Task: estimate the r2SCAN meta-GGA result for Ir2HfIn in I4/mmm.
Answer: computed bandgap energy 0.00 eV

Q: What does r2SCAN meta-GGA give for CsYH4 in P4/nbm?
A: The V/N is 17.0 A^3/atom.

Task: estimate the HSE06 hybrid DFT result for CaCu7Mn4AlGe3Se16 in P1.
Answer: net magnetic moment μ 0.00 μB per atom

Q: What does r2SCAN meta-GGA give for the (211) surface of NiZnAs in P4/nmm (no spin)?
A: The electron work function is 4.72 eV.

Q: What does r2SCAN meta-GGA give for LaBN2 in R-3c?
A: The E_f is -1.55 eV atom⁻¹.

Task: estimate the r²SCAN+rVV10 result for olivine-type CaYGaO4 in Pnma.
Answer: modulus of rigidity 60 GPa and E 156 GPa

Q: What does r2SCAN meta-GGA give for Cu4Te2SeF in I-42m?
A: The net magnetic moment μ is 0.00 μB per atom.

Task: estimate the HSE06 hybrid DFT result for Ba7Sr16MgFe16N32 in Pm.
Answer: computed bandgap energy 1.63 eV

Task: estimate the r2SCAN meta-GGA result for the (001) surface of Pd2Cd2Al in I4/mmm.
Answer: surface energy σ 0.79 J m⁻²

Q: What does r2SCAN meta-GGA give for Li2PdH2 in I4/mmm?
A: The bulk modulus K is 48 GPa.

Q: What does r2SCAN meta-GGA give for Sr10As2S7 in P2_1/c?
A: The E_f is -2.15 eV atom⁻¹.

Task: estimate the r2SCAN meta-GGA result for ScTi2Mo2Ru2 in R-3m.
Answer: computed bandgap energy 0.00 eV

Task: estimate the r²SCAN+rVV10 result for CuInZrSe3 in Cmcm.
Answer: E_f -0.96 eV atom⁻¹

Q: What does the study of adsorption in HSE06 (starting from r²SCAN's structures) give for the (100) surface of InAlO3 in C2/m?
A: The fluorine adsorption energy calculated with the HSE06 hybrid functional is 2.59 eV.

Q: What does HSE06+D3 give for Bi2In4S9 in P2_1/m?
A: The E_f is -0.63 eV atom⁻¹.

Task: estimate the r2SCAN meta-GGA result for Ge2Nb7N6 in P-6m2.
Answer: mass density 8.13 g/cm³, energy relative to competing phases 122 meV per atom, cohesive energy per atom 6.44 eV atom⁻¹ and total DOS at the Fermi energy 0.27 per eV per atom